Formula, Space group, System, Method, Remark, ²⁹Si HFC A_xx (principal value of smallest magnitude) [MHz], ²⁹Si hyperfine parameter A_2 (principal values ordered by magnitude) [MHz], ²⁹Si HF tensor principal value A_ii (largest in magnitude) [MHz]
diamond cubic Si, Fd-3m, "Al on Si's site next to B on Si's site, charge -1, spin 1/2, about C3v symmetry, nucleus: Si with 4 Si at 2.36 to 2.40 Å, 3.61 Å from the atom with the most spin, mean of 3 alike", HSE06, probably depends on the cell's size; the isotropic part lacks core polarization, -14.7, -15.1, -35.5
alpha-quartz SiO2, P3221, "C on O's site next to C on O's site, charge -1, spin 1/2, about C1 symmetry, nucleus: Si with 3 O at 1.63 to 1.66 Å and 1 C at 1.80 Å, 2.83 Å from the atom with the most spin", HSE06, the isotropic part lacks core polarization, 20.7, 28.7, 29.1
beta-Si3N4, P63/m, "interstitial Au, charge -2, spin 1/2, about Cs symmetry, nucleus: Si with 4 N at 1.69 to 1.75 Å, 3.17 Å from the atom with the most spin, mean of 2 alike", HSE06, this charge is never the stable one; the isotropic part lacks core polarization, -52.5, -52.7, -61.3
4H-SiC, -, "O_C–O_C complex, 4H polytype, charge +1, spin 1/2, on the hexagonal site of C and the hexagonal site of C, about C1 symmetry, nucleus: Si with 4 C at 1.87 to 1.88 Å, 3.01 Å from the atom with the most spin", HSE06, this charge is never the stable one; the isotropic part lacks core polarization, -33.2, -34.4, -44.7